| formula | case | method | remark | result |
|---|---|---|---|---|
| bare (110)-oriented RuAl surface | ordered monolayer of the alcohol C8H18O (R-OH → RO* + ½ H2, R = octyl), coverage 3.19 molecules nm⁻², 2 per surface cell | optB88-vdW on rev-vdW-DF2 geometries | not checked against measurements; r2SCAN+rVV10's magnetism here may be an artefact; noisy by about 0.05 eV | work function of the surface without the monolayer 4.92 eV |
| germanium-doped c-BN (F-43m) (Ge on 6.25% of N sites, 5.3×10²¹ Ge atoms per cm³) | periodically repeated neutral impurity with -43m point symmetry, at the pure host's r2SCAN lattice constants, SOC not included | HSE06 on r2SCAN geometries | not checked against measurements; another form is close in energy, and other methods may prefer it; unreliable, as the coarse k-mesh may polarize the carriers falsely; its carriers are neither clearly free nor bound | magnetic moment per dopant atom 1 μB; Ge magnetic moment 0.30 μB; spin moment on the atoms adjacent to Ge 0.26 μB |